Simulation summary

CsMo$_{2}$O$_{8}$V(10-10) (P-3m1, #164), 9.8 Å film
functional: HISS
ionization potential: 6.96 eV

CGe$_{2}$Si$_{5}$(010) (Cm, #8), 9.2 Å film
functional: PBEsol
ionization potential: 4.71 eV